tetragonal Ni2TbP2 (I4/mmm) was studied in r2SCAN, where its nearest neighbours (Ni–P) equals 2.26 Å and its nearest neighbours (Tb–P) equals 2.97 Å.
Within r2SCAN, rhombohedral Pd12BaGe6 (R-3m) is found to have a nearest neighbours (Pd–Ge) of 2.46 Å and a nearest neighbours (Ba–Pd) of 3.56 Å.
cubic Cr2PdTe4 (Fd-3m) was studied in r²SCAN+rVV10, where its nearest neighbours (Pd–Te) equals 2.60 Å and its nearest neighbours (Cr–Te) equals 2.71 Å.
triclinic nickel hydrazinium sulfate (P-1) was studied in r²SCAN+U+rVV10, where its nearest neighbours (N–H) equals 1.02 Å, its nearest neighbours (S–O) equals 1.47 Å and its nearest neighbours (Ni–O) equals 2.07 Å.